DFT results

## Re solute at the Σ19 (116)/[11̄0] symmetrical tilt grain boundary of bcc Mo, substituting for Mo 2.3 Å from the boundary plane, one solute atom per 0.61 nm²
r2SCAN results
remark: this method missed its lab check
segregation energy from a substitutional site in bulk Mo (negative if bound): -0.15 eV